Computed values

Compound, Symmetry, Functional, Result
Ca-Rh compound Ca5Rh2, "C2/c, No. 15", DFT-r2SCAN, elastic constant (C44) 25.1 GPa; elastic constant (C55) 25.1 GPa; elastic constant (C66) 17.5 GPa; elastic constant (C15) 0.4 GPa; elastic constant (C25) -3.3 GPa; elastic constant (C35) -2.5 GPa
Fe2Sb3Te, "Pm, No. 6", DFT-r2SCAN, elastic constant (C44) 54.5 GPa; elastic constant (C55) 96.6 GPa; elastic constant (C66) 81.1 GPa; elastic constant (C15) 0.7 GPa; elastic constant (C25) -3.3 GPa; elastic constant (C35) 0.5 GPa
Ba-Rh-Bi compound BaRhBi, "C2/m, No. 12", r2SCAN+rVV10, elastic constant (C44) 20.4 GPa; elastic constant (C55) 15.8 GPa; elastic constant (C66) 23.9 GPa; elastic constant (C15) 1.6 GPa; elastic constant (C25) -0.2 GPa; elastic constant (C35) -5.9 GPa
GeSi15, "P-1, No. 2", DFT-r2SCAN, elastic constant (C44) 56.4 GPa; elastic constant (C55) 76.8 GPa; elastic constant (C66) 74.5 GPa; elastic constant (C14) -4.9 GPa; elastic constant (C15) -8.4 GPa; elastic constant (C16) -10.6 GPa